Calculated properties

According to PBEsol, ordered Ta0.75Nb0.25Pt2 (Immm, no. 71) (remark: doubtful: the cell and its end members may not have kept one structure) has an energy of mixing from TaPt2 and NbPt2 in the I4/mmm structure of 0.002 meV/atom.
At the r2SCAN+SOC level, ordered Ta0.5Nb0.5Pt2 (Cmmm, no. 65) (remark: doubtful: it includes the strain energy of another functional's geometry) shows an energy of mixing from TaPt2 and NbPt2 in the I4/mmm structure of 0.193 meV/atom.
According to PET-OMat-S (machine-learned potential), ordered Ta0.25Nb0.75Pt2 (Immm, no. 71) (remark: doubtful: the cell and its end members may not have kept one structure) has an energy of mixing from TaPt2 and NbPt2 in the I4/mmm structure of -0.820 meV/atom.